Formula  Symmetry  System  experimental value  Theory  Remark  Result
CsAlO2  Fd-3m  -  -  the RPA on the bulk modulus (on r²SCAN's orbitals)  -  bulk modulus by the RPA 102 GPa
corderoite (Hg3S2Cl2)  -  -  density = 6.827 g/cm³ (corderoite, from X-ray cell)  r²SCAN+rVV10  -  density 6.85 g/cm³; energy above competing phases -61 meV/atom; cohesive energy 2.13 eV/atom
tetragonal SrCu6As4  I4/mmm  (1 0 4) facet  -  r2SCAN  -  surface energy 0.57 J/m2
rhombohedral Li4LaP2  R-3m  (0001) facet  -  r2SCAN  -  work function 1.98 eV
hexagonal Hf2Ta2Al3  P6/mmm  (11-23) facet  -  r2SCAN  -  work function 3.95 eV
Mg2SiSe4  Pnma  -  -  r2SCAN  -  computed band gap 2.62 eV
RbSeS4  P-1  -  -  r²SCAN+rVV10  -  density 2.91 g/cm³; energy above competing phases 53 meV/atom; cohesive energy 3.02 eV/atom
triclinic Fe6Ti4O15  P-1  -  -  r²SCAN+U  -  bulk modulus 186 GPa
trigonal Pb2Bi2Po2S3  P-3m1  -  -  r²SCAN with spin-orbit coupling  -  inversion energy by r2SCAN (negative if inverted) -0.56 eV
monoclinic AgAsO2  P2_1  -  -  r2SCAN  -  bulk modulus 50 GPa
Ca3Bi2O  Pbam  -  -  r²SCAN+rVV10  -  shear modulus 18 GPa; Young's modulus 48 GPa
BaPd5Si2  Immm  -  -  r2SCAN  -  formation energy -0.70 eV/atom
cubic Mg3InN  Pm-3m  -  -  r2SCAN  -  shear modulus 51 GPa; Young's modulus 125 GPa
hexagonal La3BeCrS7  P6_3  -  -  r2SCAN  -  bulk modulus 59 GPa
BaV10O15  Cmce  -  -  r²SCAN+U  -  density 5.24 g/cm³; energy above competing phases -24 meV/atom
Co4H  P-3m1  double counting: fixed, kelvin: 600  -  r²SCAN+DMFT at 600 K with a fixed double counting  -  magnetic ions' share of the states at the poorer edge of the gap by DMFT, taken as 0 if there is no gap or a wide band sets it 0.00 %
orthorhombic Cr3CAs  Cmcm  -  -  r2SCAN  -  volume 12.6 Å³/atom
orthorhombic LiPtZn3  Cmcm  (1 3 0) facet  -  r2SCAN  -  surface energy 1.10 J/m2
tetragonal Cu2ZnO4  I4_1/amd  -  -  r²SCAN+U  -  formation energy -0.88 eV/atom
TaFePd6  P4/mmm  (110) surface  -  r2SCAN  -  surface energy 2.08 J/m2
Sm4AlSe2  Cmcm  -  -  r²SCAN+rVV10  4f moments left out  largest atomic moment 0.07 μB; magnetisation 0.00 T; size of the spin polarisation at Fermi level 0.00 %
orthorhombic BaNi2Si2  Cmcm  -  -  r2SCAN  -  density 5.23 g/cm³; energy above competing phases -36 meV/atom; cohesive energy 4.73 eV/atom; states at Fermi level 0.31 per eV per atom
monoclinic P2Cl4  P2_1/c  (1 1 0) facet  -  r²SCAN+rVV10  -  surface energy 0.13 J/m2
cubic GaP  -  -  band gap = 2.26 eV (approximate)  HSE06  -  computed band gap 2.25 eV